Simulation summary

Y$_2$NiZn [#123] was studied in r²SCAN, where its ΔH$_f$ equals -0.37 eV per atom.
Ca2GeI6 [R-3m] was studied in HSE06+D3(BJ), where its ΔH$_f$ equals -1.64 eV per atom.
TaNb$_2$AsP$_2$ [#44] was studied in SG4, where its ΔH$_f$ equals -0.98 eV per atom.
PtPd3Ge2Si2 [Amm2] was studied in r²SCAN, where its ΔH$_f$ equals -0.41 eV per atom.
Within SOGGA11, BaCaCuGe [#160] is found to have a ΔH$_f$ of -0.52 eV per atom.
Within GGA-PBEsol, InScO$_2$ [#166] is found to have a ΔH$_f$ of -1.71 eV per atom.
Within GGA-PBEsol, Sr$_2$Mg$_2$HfScPt$_4$ [#21] is found to have a ΔH$_f$ of -0.82 eV per atom.
ordered Hf$_{0.5}$Ti$_{0.5}$Se$_2$ [#4] was studied in MS0, where its ΔH$_f$ equals -1.12 eV per atom.
Zr$_2$SnS$_6$ [#12] was studied in HSE (remark: doubtful: it includes the strain energy of another functional's geometry), where its ΔH$_f$ equals -1.27 eV per atom.
Co$_3$RuPd$_4$Si$_4$ [#121] was studied in r2SCAN+rVV10, where its ΔH$_f$ equals -0.44 eV per atom.
HfNb2WN4 [Pmm2] was studied in r²SCAN, where its ΔH$_f$ equals -1.16 eV per atom.
Within AM05, CoIn [#221] is found to have a ΔH$_f$ of 0.14 eV per atom.